Formula; Space group; Method; Remark; Frequency of the highest phonon mode [cm-1]
Mn2Rh2O7; Fd-3m; r²SCAN+U; "has imaginary modes; may be too low, without LO-TO splitting"; 772